Mo3Al2B10 (R-3m, #166) by r2SCAN+rVV10 => crystal density 5.71 g/cm³, energy above the convex hull of competing phases 60 meV/atom, atomization energy per atom 6.14 eV per atom, electronic DOS g(EF) 0.34 per eV per atom
Sr3SnSeS3 (Cm, #8) by HSE06 hybrid DFT => computed bandgap 1.77 eV
BiW2O6 (P4/mmm, #123) by r2SCAN meta-GGA => cell volume per atom 13.3 Å³/atom
La2Hf3O9 (Pmc21, #26) by r2SCAN meta-GGA => magnetic moment per atom 0.00 μB per atom
SmH2Cl (R-3m, #166) by r2SCAN meta-GGA => cell volume per atom 14.4 Å³/atom
FrRb2GeF7 (P4/mbm, #127) by r2SCAN meta-GGA => formation energy -2.97 eV per atom
SrPtIn4 (Cmcm, #63) by r2SCAN meta-GGA => energy width of the hyperbolic regime 0.00 eV, chroma C* 4, lightness index L* 85, CIELAB a* 1, CIE b* 4, minimum ħω_p over polarizations 3.88 eV
Cu3NbSe3S (R3m) by r2SCAN+rVV10 => cell volume per atom 21.6 Å³/atom
thoreaulite (SnTa2O6) by r2SCAN meta-GGA => static k value 59.3
SnSiP (P-3m1), wavelength: 633, thickness: 10 by r2SCAN meta-GGA => chroma C* 2, solar absorptance of a flat surface 37 %, visible light transmittance of a film 10 nm thick 22 %, energy width of the hyperbolic regime 0.10 eV, absolute reflectance anisotropy between polarizations at 633 nm 13 points
CsSnSb (P63mc) by r2SCAN meta-GGA => cell volume per atom 41.8 Å³/atom
Rh5Zn2In33Ga4 (P4, #75) by r2SCAN meta-GGA => cell volume per atom 23.1 Å³/atom
Ag2GeWO6 (R-3, #148) by r2SCAN meta-GGA => crystal density 8.64 g/cm³, energy above the convex hull of competing phases 111 meV/atom, atomization energy per atom 4.88 eV per atom
Zn2NBr (Pna21, #33) by an independent-particle absorption spectrum (r2SCAN, shifted to HSE06's gap) => birefringence at 589 nm 0.049, index of refraction at 589 nm 2.20, computed absorption onset relative to the band gap 0.13 eV
ScTeCl (C2/m, #12) by r2SCAN+rVV10 (remark: without LO-TO splitting) => ω_max(Γ) 326 cm-1
kyawthuite (BiSbO4) (C2/c) by r2SCAN meta-GGA => electron effective mass for density of states calculations 1.38 m_0, electron effective mass in the lightest direction 0.45 m_0, heaviest principal electron mass 4.29 m_0, interband spacing to the next-higher band at the electron band edge 0.80 eV, hole density-of-states effective mass 4.08 m_0, smallest principal effective mass of holes 1.26 m_0